r2SCAN run on Fe₄Si(121) in I4/m finished: WF = 4.77 eV
the study of doping limits (r2SCAN, against HSE06's band edges) run on LiCaSb in F4̄3m finished: p-type pinning energy relative to the VBM = 0.44 eV, CBM energy minus n-type Fermi-level pinning energy = 1.31 eV, lower of the two doping limits, each measured into the gap from its band edge = 0.44 eV
r2SCAN run on LiTaPd6 in P4/mmm finished: ρ = 11.55 g/cc, formation energy with respect to competing phases = 21 meV per atom, cohesive energy of the solid = 4.68 eV atom⁻¹, density of states at the Fermi energy = 0.62 per eV per atom
r2SCAN run on Y₅CuSe₄ in C2/m finished: ρ = 5.71 g/cc, formation energy with respect to competing phases = 17 meV per atom, cohesive energy of the solid = 5.15 eV atom⁻¹, density of states at the Fermi energy = 0.37 per eV per atom
HSE06 run on Li10SiP2S12 in P1 finished: calculated smallest direct band-gap energy Eg,dir = 3.86 eV, ρ = 1.85 g/cc, formation energy with respect to competing phases = 34 meV per atom
r2SCAN+rVV10 run on Tl₂BeCl₄ in P2₁/m finished: V/N = 25.9 Å³/atom
r2SCAN run on TaPd in P4/nmm finished: shear modulus G = 78 GPa, Young's modulus of elasticity = 210 GPa
HSE06+D3 run on bismuth tantalate in Pnna finished: calculated Eg = 4.54 eV; vs experiment: BiTaO4 (phase not stated): band gap = 2.7 eV
HSE06 run on Ag3PS4 in Pmn21 finished: valence-band Nv*K* at the HSE06 level = 1.2, hole mass mh along the lowest-mass direction with the HSE06 hybrid functional = 0.56 mₑ, HSE06-calculated hole mass mh along the highest-mass direction = 2.77 mₑ, smallest HSE06 direct gap between the top two valence bands near the band edge = 0.24 eV, assured hole complexity factor calculated with the HSE06 hybrid functional = 1.2, assured hole density-of-states effective mass (HSE06) = 1.11 mₑ
r2SCAN run on Zr₄CoPd in P4/mcc finished: heat of formation = -0.33 eV atom⁻¹
PBEsol run on CoNi₇Si₈(1̄11) in P1̄, ISPIN = 1 finished: WF = 4.69 eV
r2SCAN+rVV10 run on In₂Se₅(201̄) in C2 finished: surface energy = 0.15 J/m²
PBEsol run on TlCu₄Se₃ in P4/mmm finished: bulk elastic modulus = 56 GPa
r2SCAN run on Zr₄GaN₂ in Cmcm finished: calculated Eg = 0.00 eV
PBEsol run on Ba₂Nb₅O₉ in P4/mmm finished: bulk elastic modulus = 197 GPa
r2SCAN run on TlC₄N₄H₂ in C2/c finished: elongation of the Wulff shape = 1.81, flatness of the Wulff polyhedron = 1.13, area fraction of the dominant facet family in the Wulff shape = 34 %, weighted surface energy γ̄ (Wulff shape) = 0.15 J/m², E_form (5 nm NP) = 0.163 eV atom⁻¹, ECS sphericity = 0.84
r2SCAN+U run on olivine ferric phosphate finished: net magnetization = 0.00 μ_B/atom
r2SCAN run on YMoN₃ in C2/c finished: V/N = 14.9 Å³/atom
r2SCAN run on Ca₃GaN₃ in P2₁/c finished: bulk elastic modulus = 101 GPa
HSE06 run on DyAgTe₂ in P4̄2₁m (remark: 4f levels left out) finished: calculated smallest direct band-gap energy Eg,dir = 1.49 eV
PBEsol run on Zr₂Ga₃(100) in Fdd2 finished: WF = 3.90 eV
r2SCAN run on MgPd₂In₃(110) in Cmcm finished: surface energy = 0.93 J/m²
r2SCAN run on antiperovskite Ti₃AlN, neutral missing N atom, nitrogen-rich environment finished: formation energy E_f = 3.67 eV
r2SCAN run on Y₂Cu₃Si in P2₁/m finished: net magnetization = 0.00 μ_B/atom